Computed values

We ran optPBE-vdW on monoclinic Cs2Au6Se3S (Cm) and found that its formation energy is -0.5 eV per atom.

When monoclinic Na2SnZrS4 (P2/m) is calculated with optB86b-vdW (remark: doubtful: it includes the strain energy of another functional's geometry), the formation energy is -1.3 eV per atom.

When orthorhombic LaPd2Al (Pmmn) is calculated with PET-OMat-S (machine-learned potential), the formation energy is -0.9 eV per atom.

When Ca2AuAg (P4/mmm) is calculated with MACE-MPA-0 (machine-learned potential), the formation energy is -0.6 eV per atom.

When tetragonal RbNaAu4P2 (I-4) is calculated with DFT (PBEsol), the formation energy is -0.2 eV per atom.

When monoclinic TaNb3SbN3 (Cm) is calculated with hybrid DFT (HSE06), the formation energy is -0.6 eV per atom.

When trigonal Ta3RuN4 (P-3m1) is calculated with DFT (LDA), the formation energy is -1.0 eV per atom.

We ran MS-PBEl on Ba2Sc2AsP (Imma) (remark: doubtful: it includes the strain energy of another functional's geometry) and found that its formation energy is -1.0 eV per atom.